Calculated properties

Crystal; System; Method; Remark; ¹¹⁵In quadrupole coupling C_Q (eQV_zz/h) [MHz]
InGaZnO4 (amorphous, quench rate = 270 K/ps); In atom (bonded to 6 O at 2.08 to 2.49 Å), defect-free, quenched sample 4; LAK on r2SCAN geometries; "such values missed their lab check, which had only other elements; a learned potential made the glass"; -197